Crystal; Space group; System; Method; Remark; Result
Y₂O₃ glass; -; one Ar atom, at one cell's bottleneck, in a ring of 5 Y and 5 O atoms, centred 1.61 Å from the nearest atom of the undisturbed glass, closest contact Ar to O 2.66 Å, at the transition state; r2SCAN+rVV10; "a learned potential made the glass; bonds of the glass change; one of the path's saddles is unconfirmed, so the barrier may be too low; a lower path may be missing"; "net Bader charge of the argon atom -0.07 e; maximum displacement magnitude among the glass matrix atoms 1.39 angstrom; glass deformation energy E_def 2.62 eV"
clean InN(000-1)-2×2 with In adatoms; -; "reaction GeH4(g) → GeH3* + H* (dissociative adsorption; GeH3 goes to the In adatom and H to the N rest atom) at an adatom and the nearest rest atom (bare In and bare N), 1.30 nm² cell"; rev-vdW-DF2//r2SCAN+rVV10; not checked against measurements; "energy of adsorption before reaction, with negative values for bound states -0.28 eV; reaction energy ΔE, separated reactants → product -2.93 eV"
hydroxylated rutile SnO₂(110) with terminal OH at 4.7 nm⁻² and bridging OH at 4.7 nm⁻²; -; "reaction O-H* + O-SnMe3* → (O)2SnMe2* + CH4 (later ligand exchange; following O-H* + SnMe4 → O-SnMe3* + CH4; the grafted Sn is bonded to one O of the surface), 1.29 nm² simulation cell"; r2SCAN+rVV10; "not checked against measurements; sensitive to the slab's thickness"; "reaction energy to the separated products -0.20 eV; E_rxn, adsorbed final state, no desorption -0.36 eV; desorption energy of the gas-phase product 0.16 eV"
surface-hydroxylated (0001) α-Al₂O₃ (areal density of bridging OH = 15.3 nm⁻²); -; "C atom (in C4H10AlO4; bonded to 3 H and O) of the adsorbed product of the step O-AlMe(OiPr)* + O3 → O-Al(OiPr)(OOOMe)* (earlier: AlMe2(OiPr) monomer binds at O-H and loses Me as CH4), adsorbate coverage of 0.73 per nm²"; r2SCAN ΔSCF on r2SCAN+rVV10 geometries; "its lab check passed, but had no case like this; the product may have lower forms"; C 1s binding energy (referenced to the vacuum level of the adsorbate-free surface, calibrated to one measured line) 290.96 eV
amorphous In-Ga-Zn oxide (In:Ga:Zn = 3:1:2); -; "O atom (bonded to 3 In and 1 Zn; 2.72 Å from the defect) at interstitial H (charge -1; as H on metal; nearest metals In at 1.9 Å, In at 2.0 Å, Zn at 2.3 Å, Zn at 2.8 Å and In at 3.2 Å)"; r2SCAN; "such values missed their lab check; a learned potential made the glass; usually not the lowest form at this charge"; "¹⁷O QCC (C_Q) 3.78 MHz; EFG asymmetry parameter η 0.63"
reaction CHC* → CH* + C* on Al-terminated D023-ZrAl3(110); -; -; harmonic transition-state theory on RPBE//rev-vdW-DF2; the saddle has no imaginary mode on a rigid slab; "log10(kf/s⁻¹) at 200 °C -0.4; log10(kf/s⁻¹) at 300 °C 2.0; log10(kf/s⁻¹) at 400 °C 3.6; lg(k_rev/s⁻¹) at 300 °C, site-normalised, unit coverages 2.0"
clean Ir(111); -; band of the symmetric Ir-Si stretch of SiH bonded to three Ir (one mode per cell) at the reacting site after the step SiH3* → SiH2* + H* (earlier: SiH4 dissociates at its bond to H), slab model with a cell area of 1.0 nm²; r2SCAN+rVV10; "such values missed their lab check in r2SCAN+rVV10; one H had left the Si atom beforehand, which the equation doesn't show; the product may have lower forms"; "vibrational frequency in the harmonic approximation 460 1/cm; harmonic frequency of the deuterated isotopologue (D replacing H) 464 1/cm"
amorphous SiO2 with 4.1 F per nm²; -; etch step (*O)2SiF2 + NF3(g) → (*O)SiF3 + *ONF2 (NF3 breaking the Si-O back bond), at the Si that starts bonded to F at 1.56, F at 1.58, O at 1.60 and O at 1.61 Å, whose 1.61 Å bond breaks, 1.45 nm² cell; r2SCAN+rVV10; "one edge is a state of the slab's back; one patch of a glass that a learned potential made; one site of one small amorphous model; the surface is metastable, as it has a lower form"; "energy of the highest occupied state of the initial slab, referenced to vacuum -8.84 eV; E_LUMO (slab, before reaction, vs. vacuum) -2.35 eV"
zincite (zinc monoxide); -; Tc incorporated on the Zn sublattice, charge +3, spin 1, about C3v symmetry, nucleus: Tc with 5 O at 1.83 to 2.11 Å, part of the defect and with the most spin; r2SCAN on HSE06 geometries; -; atomic spin population (Voronoi partitioning) 1.481 electrons
In₂O₃ in the amorphous phase; -; "O atom (of those within 4 Å) whose 1s level changes most at an O vacancy holding one H (charge -1; with two electrons trapped on metals)"; LAK on r2SCAN geometries; "such values missed their lab check; a learned potential made the glass; most sites may ionize in a larger cell; some sites aren't minima in HSE06; some sites include a lasting rearrangement of the glass; most sites are probably less stable than at charge +1"; "site-averaged magnitude of C_Q for ¹⁷O (9 sites) 3.13 MHz; 9-site minimum of the magnitude of C_Q = eQV_zz/h for O-17 1.44 MHz; largest absolute ¹⁷O quadrupole coupling constant C_Q among 9 sites 4.54 MHz; 1σ scatter of absolute ¹⁷O C_Q values over 9 sites 1.12 MHz; average of abs(C_Q) for oxygen-17 over the 5 sites where it is bound to 3 In 3.51 MHz; average of abs(C_Q) for oxygen-17 over the 4 sites where it is bound to 4 In 2.66 MHz"
the reaction CCO* → C2* + O* on Al/Cu-terminated η2-CuAl(001) (axes b < c < a); -; -; RPBE//rev-vdW-DF2; not checked against measurements; ΔE_rxn (species adsorbed separately) -0.19 eV
gaseous BH; -; name: boron monohydride; binary-encounter-Bethe (BEB) theory on G0W0 levels//ωB97X-D3(BJ); this method missed its lab check; peak value of the total electron ionisation cross-section Q_ion 2.89 Å²
amorphous In-Ga-Zn oxide (In:Ga:Zn = 2:1:1); -; "O atom (bonded to 3 In and 1 Zn; 2.73 Å from the defect) at an O vacancy holding one H (charge +1; as H on metal; the missing O was bonded to 1 In and 2 Ga; nearest metals Ga at 1.7 Å, Ga at 2.2 Å, In at 2.3 Å, In at 3.0 Å and Zn at 3.4 Å)"; r2SCAN; "such values missed their lab check; a learned potential made the glass"; "¹⁷O QCC (C_Q) -0.96 MHz; EFG asymmetry parameter η 0.82"
zinc-blende GaAs; -; fluorine on the arsenic site (F_{As}), net spin moment: 0 μB for charge +2, 1 μB for charge +1; r2SCAN; "one charge is never the lowest (negative U); such values missed their lab check"; spectral width of the emission at T = 0 K (e⁻ capture, initial q = +2) 0.10 eV
4H-SiC; #186; scandium–phosphorus complex (Sc_{Si}–P_{Si}), 4H polytype, charge +1, C1 symmetry, atom: the defect's P, with 4 C as neighbours; r2SCAN; -; "ωE (stiffest axis, all other atoms clamped) 551 1/cm; Einstein wavenumber along the intermediate principal axis (all other atoms fixed) 509 1/cm; lowest principal Einstein frequency of the atom with the rest of the lattice held fixed 504 1/cm"
[Fe(C₆H₅O₂)(H₂O)₄]+ in water; -; "octahedral, quintet, ligand bound by 1 phenolic O and 1 phenolic OH, protonated at coordinated phenolic O; ligand, in any protonation state: catecholate"; ωB97M-V/SMD//B3LYP-D4 with no outer waters; -; "ε_HOMO -7.825 eV; LUMO energy level (E_LUMO, potentially a diffuse state) 0.457 eV; ΔE_solv (continuum model) -345.4 kJ/mol; total dipole moment (COM origin) 11.46 D"